Simulation summary

formula, symmetry, method, remark, reciprocal of the direction-averaged inverse hole effective mass [m_e]
SrGeN2O8, C2/m, r2SCAN meta-GGA, doubtful, 1.632